{"formula": "β-Si3N4", "sg": "P63/m", "case": "Cr on Si's site, charge +1, spin 1/2, about Cs symmetry, nucleus: N with 2 Si at 1.76 Å and 1 Cr at 1.79 Å, 1.79 Å from the atom with the most spin", "xc": "r2SCAN on HSE06 geometries", "quadrupole coupling eQVzz/h of ¹⁴N [MHz]": -1.63, "net spin on the atom (in its Voronoi cell) [electrons]": 0.040}
{"formula": "wurtzite GaN", "case": "vacant gallium site next to fluorine on the nitrogen site, charge +1, spin 1, about Cs symmetry, nucleus: N with 3 Ga at 1.87 to 1.88 Å, 3.41 Å from the atom with the most spin", "xc": "r2SCAN on HSE06 geometries", "remark": "the ground state is unsure", "quadrupole coupling eQVzz/h of ¹⁴N [MHz]": -0.47, "net spin on the atom (in its Voronoi cell) [electrons]": 0.210}
{"formula": "wurtzite AlN", "sg": "P6_3mc", "case": "antisite nitrogen on the aluminum sublattice, charge -2, spin 1, about Cs symmetry, nucleus: N with 1 N at 1.33 Å, part of the defect and with the most spin", "xc": "r2SCAN on HSE06 geometries", "quadrupole coupling eQVzz/h of ¹⁴N [MHz]": 0.92, "net spin on the atom (in its Voronoi cell) [electrons]": 1.328}